Simulation summary

At the PBE+D3(BJ) level, an isolated sheet of SnSSe (space group P-3m1) (thickness of 2 layers) shows a VBM depth below vacuum of 6.00 eV.